Computed values

formula; symmetry; case; functional; average outward displacement of the defect's nearest neighbors [Å]; maximum change in position of a host atom [Å]
Sc2YInAl2N6; P1; neutral Sc monovacancy (V_{Sc}) (site 2 of 2), 36-atom supercell; GGA-PBE; 0.326; 0.504
In3NPAs; P3m1; neutral In vacancy (next to 1 As and 3 P), 36-atom cell; GGA-PBE; -0.390; 0.463
Pb2Sn4S3Se3; Pm; neutral Pb vacancy (next to 5 S and 1 Se), 24-atom cell; r²SCAN; 0.230; 0.516
TiTaCN; R3m; neutral N monovacancy (V_{N}), 28-atom supercell; GGA-PBE; 0.053; 0.087